Calculated properties

Experiment gives CdTe (zinc blende, F-43m) an electron affinity of 4.28 eV (300 K). With PBE+D3(BJ), we obtain for sphalerite-type cadmium telluride(110) (slab thickness = 4.7 Å) an electron affinity of 3.45 eV.

In experiments on MoS2 (P63/mmc), the electron affinity is 4 eV. With HSE06@PBE, we obtain for a two-dimensional structure of 3R-molybdenum disulphide (5 monolayers) (remark: doubtful) an electron affinity of 4.16 eV.

Calculations on ordered PbTe0.5S0.5(110) [P4/mmm, #123] (slab thickness = 12.6 Å) with HSE03 yield an electron affinity of 3.77 eV.

Calculations on the (110) surface of NaNO2 [Imm2] (11.9 Å film) with r²SCAN yield an electron affinity of 3.23 eV.

Calculations on a two-dimensional structure of GaInSSe [P6_3mc, #186] (1-layer) with rVV10 yield an electron affinity of 4.71 eV.

With GGA-PBEsol, we obtain for ordered Si0.5Sn0.5(10-11) [R-3m, #166] (d_slab = 7.1 Å, hydrogen termination) an electron affinity of 4.17 eV.

Calculations on ordered Si0.5Ge0.5(0001) [R-3m, #166] (d_slab = 12.9 Å, hydrogen termination) with GGA-PBE yield an electron affinity of 3.65 eV.

Calculations on Al2Sc2YN5(100) [C2/m, #12] (slab thickness = 13.8 Å) with GGA-PBE yield an electron affinity of 4.72 eV.

Calculations on a two-dimensional structure of GeSSe [P3m1, #156] (2 monolayers) with LAK yield an electron affinity of 5.79 eV.

Calculations on a two-dimensional structure of ordered Sb2Se1.5Te1.5 [Pm, #6] (1-layer) with GGA-PBE (remark: doubtful) yield an electron affinity of 4.40 eV.

With DFT-LDA, we obtain for a sheet of Y2Bi2Se3Te3 [Cm] (2 layers) (remark: doubtful) an electron affinity of 3.68 eV.

Calculations on a two-dimensional structure of In2Bi2As3Br3 [Cm, #8] (1-layer) with PBE+D3(BJ) (remark: doubtful) yield an electron affinity of 4.85 eV.